DFT results

Compound	Space group	System	Functional	Result
HgBrCl	Pnma, #62	-	HSE06	computed smallest valence-to-conduction band separation at the same k-point 3.71 eV
LuCuSe2	P-421m	-	r2SCAN+D4	computed band gap Eg 1.36 eV
B1 barium polonide	-	-	an optimally tuned hybrid (PBE-based, with a spin-orbit correction)	computed band gap indirectness (E_dir − Eg) from the optimally tuned hybrid 0.59 eV
KMoF6	P42/mcm, #132	-	r2SCAN+U	volumetric mass density 3.14 g/cm3; E_hull (compound itself excluded from the hull) -32 meV/atom
GdPaPt2	Pmmn, #59	-	r2SCAN	magnetic moment per atom 0.00 μ_B/atom
KZnCrO3	R3m, #160	start: HSE06	spin-polarised G0W0 from HSE06	HSE06+G0W0 offset of the lowest empty d level above the conduction band minimum 0.50 eV
Hg3Te2	P21	-	r2SCAN	heat of formation -0.14 eV per atom
ScTi2Fe2Si3	Cmcm, #63	-	PBE	heat of formation -0.69 eV per atom
LiBeP	Pnma	-	LAK	heat of formation -0.59 eV per atom
ScCuBeP2	P3m1, #156	-	r2SCAN	volumetric mass density 3.99 g/cm3; E_hull (compound itself excluded from the hull) -29 meV/atom; cohesive energy per atom 4.55 eV per atom; N(EF) 0.05 per eV per atom
Fe3CoPt	Pnma	-	PBE	magnetic moment per atom 2.09 μ_B/atom
CrTiSe2	P-3m1, #164	-	r2SCAN	heat of formation -0.95 eV per atom